First-principles data

cubic CdNi$_4$O$_8$Zn (F-43m, cubic) was studied in r2SCAN meta-GGA (remark: doubtful: it includes the strain energy of another functional's geometry), where its energy of mixing from ZnNi2O4 and CdNi2O4 in the Fd-3m structure equals 13.61 meV/atom.